Computed values

| compound | symmetry | system | method | remark | VBM depth below vacuum [eV] |
|---|---|---|---|---|---|
| tetragonal ScIn(AsO4)2 | I-4m2 | (110) slab, top layer 2 O, then InAs, from the bulk band edges | HSE06 | - | 9.35 |
| monoclinic TbNbO4 | C2/c | (110) slab, top layer TbO, then O, from the bulk band edges | r2SCAN | 4f levels left out | 5.63 |